Simulation summary

According to HSE, a (1 1 0) slab of tetragonal Ag2CuAl [P4mm, no. 99] (6.4 Å slab) (remark: doubtful) has a work function of 4.31 eV.
At the rev-vdW-DF2+SOC level, neutral v_{S} (site 1 of 3) in a sheet of AgP2VS6 (simulation box of 20 atoms) (remark: not the ground state) shows a work function of 5.52 eV.
At the r²SCAN level, a (1 1 0) slab of cubic MgAu2Sn [Fm-3m, no. 225] (7.1 Å slab) shows a work function of 4.40 eV.
At the HSE level, the (10-10) surface of Ti2Co3Ge [P63/mmc] (4.2 Å film) shows a work function of 4.16 eV.
According to HSE, a (0 0 1) slab of tetragonal WMo2O6 [P42/mnm, no. 136] (4.0 Å slab) has a work function of 3.30 eV.
At the r²SCAN level, a (1 0 0) slab of double perovskite Sr2IrCuO6 (8.0 Å slab) (remark: not the ground state) shows a work function of 5.22 eV.
According to optB88-vdW, a thin (100)-oriented layer of BaZnAl3 (around 13 angstroms thick, outermost zinc swapped out for cadmium) has a work function of 3.76 eV.
At the BEEF-vdW level, a (1 1 0) slab of monoclinic Zr2VN2 [C2/m, no. 12] (8.2 Å slab) shows a work function of 3.12 eV.
At the r²SCAN level, a (0 1 0) slab of orthorhombic ZrPdSn [Pnma, no. 62] (9.0 Å slab) shows a work function of 4.37 eV.
According to HISS, a (100) film of Ti2Pt (about 8 Å thick, with Ag for the outermost Pt) has a work function of 3.60 eV.
According to GGA-PBEsol, a (10-10) slab of hexagonal Fe2Si (diiron silicide) [P-62m, no. 189] (5.6 Å slab) has a work function of 4.87 eV.
At the r2SCAN+rVV10 level, a (1 1 0) slab of tetragonal Ca4Mg [I4/m, no. 87] (13.6 Å slab) shows a work function of 2.93 eV.
At the GGA-PBEsol level, a thin (100)-oriented layer of RhAs (rhodium monoarsenide) (thickness ≈ 11 Å) shows a work function of 4.94 eV.
At the r²SCAN level, a thin (111)-oriented layer of Cr2Pt6B (film thickness ~14 Å, plane indexed on the ordered lattice, Mo replacing the outermost Cr atoms) shows a work function of 5.49 eV.
At the HSE level, a (0 1 0) slab of monoclinic Au6Ag5Ge [C2/m, no. 12] (8.6 Å slab) shows a work function of 4.32 eV.
According to r²SCAN, a (1 0 0) slab of orthorhombic Sr2Cu2Zn [Immm, no. 71] (4.2 Å slab) (remark: doubtful) has a work function of 2.45 eV.
At the r²SCAN level, a thin (100)-oriented layer of NiAu2In (thickness ≈ 8 Å, indexed as {110} in the underlying tetragonal cell) shows a work function of 4.71 eV.
At the GGA-PBEsol level, a (0001) slab of rhombohedral Au2Ag3 [R-3m, no. 166] (11.8 Å slab) shows a work function of 4.71 eV.
According to rVV10, a 2D slab of monoclinic ZrTi2Se6 [C2/m, no. 12] (1 monolayer) has a work function of 5.44 eV.
According to r²SCAN, a (1 0 0) slab of tetragonal SrPdCuAsSb [P4/nmm, no. 129] (9.0 Å slab) has a work function of 4.09 eV.
According to optPBE-vdW, a thin (010)-oriented layer of Hf3Ti2In (~13 Å slab cut parallel to {110} of the tetragonal parent structure, with Zr occupying the outermost Ti sites) has a work function of 4.34 eV.
According to HSE, a (1 0 0) slab of monoclinic Fe5Ga [C2/m, no. 12] (13.8 Å slab) has a work function of 3.84 eV.
According to r2SCAN+SOC, a (0 1 0) slab of orthorhombic La2InGe [Amm2, no. 38] (13.9 Å slab) has a work function of 3.15 eV.
At the GGA-PBEsol level, a (11-20) slab of rhombohedral KRhSe2 [R-3m, no. 166] (3.9 Å slab) (remark: doubtful) shows a work function of 3.73 eV.
According to WC, a (0 1 0) slab of orthorhombic Sc5HfZn6 [Cmmm, no. 65] (20.9 Å slab) has a work function of 2.97 eV.
At the HISS level, a 2D slab of TaSnSSe3 (remark: doubtful) shows a work function of 5.35 eV.
According to r2SCAN+D3(BJ), a sheet of MoReS4 [C2/m] (2 layers) has a work function of 5.97 eV.
At the GGA-PBEsol level, a (11-20) slab of trigonal Pd2CuIn [P3m1, no. 156] (4.4 Å slab) shows a work function of 4.50 eV.
At the GGA-PBEsol level, the (11-20) surface of Co4ZnGa3 [R-3m] (4.0 Å film) shows a work function of 4.69 eV.
According to HSE, the (11-20) surface of HfTaNb2C4 [R3m] (7.9 Å film) has a work function of 3.65 eV.
According to GGA-PBEsol, a (1 1 0) slab of cubic InNiGe [F-43m, no. 216] (8.4 Å slab) has a work function of 4.54 eV.
According to HSE, a (10-10) slab of rhombohedral In3Se [R-3m, no. 166] (6.8 Å slab) has a work function of 3.95 eV.